Calculated properties

When In3PAs2 (#164) is calculated with PBEsol, the shear modulus (Hill average) is 29.52 GPa, the Young's modulus (Hill average) is 78.30 GPa, the elastic constant C11 is 114.7 GPa, the elastic constant C12 is 49.45 GPa, the elastic constant C13 is 62.16 GPa and the elastic constant C33 is 99.18 GPa.